Simulation summary

| compound | system | method | remark | result |
|---|---|---|---|---|
| amorphous InGaZnO_x (In/Ga/Zn molar ratio 4/1/1) | In atom (bonded to 5 O; 3.70 Å from the defect) at interstitial H (charge +1; as a hydroxyl; nearest metals Ga at 2.4 Å, In at 2.6 Å, In at 2.6 Å, In at 2.9 Å and Ga at 3.2 Å) | r2SCAN | such values missed their lab check, which had only other elements; a learned potential made the glass | ¹¹⁵In nuclear quadrupole coupling constant (C_Q) 267 MHz; η (EFG) 0.62 |
| Rh in place of one Al atom 4.2 Å below the Al/Ni-terminated NiAl(110) surface | - | rev-vdW-DF2 | this method missed its lab check on pure metals | substitutional energy of Rh at the Al site (μ_Rh and μ_Al from the pure solids) 1.12 eV |